{"compound": "hexagonal La₂O₃", "space_group": "P3̄m1, No. 164", "system": "Y replacing La, charge -1, spin 1/2, about Cs symmetry, nucleus: La with 7 O at 2.31 to 2.76 Å, 3.95 Å from the atom with the most spin, mean of 2 alike", "method": "DD-PBE0 on HSE06 geometries", "remark": "hardly checked against measurements for such a metal; the defect's images may have set the spin's place; the orbital term is left out, and may be large; the isotropic part lacks core polarization", "¹³⁹La isotropic hyperfine coupling constant [MHz]": 15.8, "lanthanum-139 axial hyperfine parameter b (with A∥ = a + 2b) [MHz]": 0.32}